Simulation summary

We ran DFT-r2SCAN on a (100)-oriented ZrTaIr2GeSb surface (space group #115) and found that its surface energy γ is 2.09 J/m^2. When Pb2RuI6 (space group #162) is calculated with DFT-r2SCAN, the mean atomic volume is 41.9 Å³ per atom. We ran r2SCAN+rVV10 on Cs2NiAl4Si2 (space group #139) and found that its formation energy is -0.24 eV atom⁻¹. We ran DFT-r2SCAN on hexagonal Pd2Ge and found that its rigidity modulus is 44 GPa and its E is 122 GPa. We ran DFT-r2SCAN on RbKTa2Te2O12 (space group #44) and found that its formation energy is -2.14 eV atom⁻¹. When C17H23 (space group #147) is calculated with r2SCAN+rVV10, the formation energy is -0.16 eV atom⁻¹. When the (101) surface of MgBeGa (space group Pnma) is calculated with DFT-r2SCAN, the surface energy γ is 0.95 J/m^2. We ran DFT-r2SCAN on a (010)-oriented MgSi2O5 surface (space group #55) and found that its ionisation energy is 8.07 eV. When CsPt3In5Ga (space group #59) is calculated with r2SCAN+rVV10, the formation energy is -0.46 eV atom⁻¹. We ran DFT-r2SCAN on Th2Ge2AsTe (space group P4/nmm) and found that its net magnetization is 0.00 Bohr magnetons per atom. When Al17P18H3 (space group #160) is calculated with DFT-r2SCAN, the energy relative to competing phases is 29 meV atom⁻¹. When Cu2ReCl6 (space group #14) is calculated with r2SCAN+rVV10, the calculated density is 4.55 g/cm³, the energy relative to competing phases is 32 meV atom⁻¹ and the cohesive energy per atom is 3.47 eV atom⁻¹. When ScGaTe2Se (space group Pnma) is calculated with DFT-r2SCAN, the bulk modulus K is 32 GPa. When a (001)-oriented CoSb2 surface (space group #14) is calculated with DFT-r2SCAN, the work function is 4.55 eV. We ran DFT-r2SCAN on La3GdW6O23F (space group #1) and found that its calculated density is 6.86 g/cm³, its energy relative to competing phases is 58 meV atom⁻¹ and its cohesive energy per atom is 6.66 eV atom⁻¹. We ran GW (G0W0@HSE06) on Mg2CdSb2 (space group #73) (start: HSE06) and found that its calculated band gap is 1.24 eV.